DFT results

Mn$_3$InSb$_5$ (P6/mmm, hexagonal) was studied in r2SCAN meta-GGA, where its Mn 3d partial density of states at the Fermi level per eV per Mn atom equals 0.57, its In 5s partial density of states at the Fermi level per eV per In atom equals 0.026, its In 5p partial density of states at the Fermi level per eV per In atom equals 0.31, its Sb 5s partial density of states at the Fermi level per eV per Sb atom equals 0.029 and its Sb 5p partial density of states at the Fermi level per eV per Sb atom equals 0.37. Within r2SCAN meta-GGA, Ca2PtIn3 (P63/mmc) is found to have a Ca 3d partial density of states at the Fermi level per eV per Ca atom of 0.24, a Pt 5d partial density of states at the Fermi level per eV per Pt atom of 0.18, an In 5s partial density of states at the Fermi level per eV per In atom of 0.041 and an In 5p partial density of states at the Fermi level per eV per In atom of 0.30.